First-principles data

We ran TPSS on Y3Sc4N7 (R-3m) (R-3m order with 43% unlike pairs) (remark: doubtful: it includes the strain energy of another functional's geometry) and found that its relative energy E_rel (reference: R3m ordering) is -1.355 meV atom⁻¹.